Calculated properties

| Compound | Case | Theory | Remark | Result |
|---|---|---|---|---|
| carbon adatom on free-standing single-layer 1T-PtSe₂ | - | rev-vdW-DF2 | the same atoms are lower as another defect; an unsure charge correction; such values missed their lab check | double donor level (+2/+1) above E_v -0.50 eV; double donor level (+2/+1) below E_c 1.81 eV; ε(+2/+1) vs. vacuum -6.36 eV |
| 2H-Se₂W | ruthenium substitutional on tungsten (RuW) | HSE | less sure for a partly filled d or f shell; a lower state may be missing | acceptor level (0/-1) above E_v 1.31 eV; acceptor level (0/-1) below E_c 0.20 eV |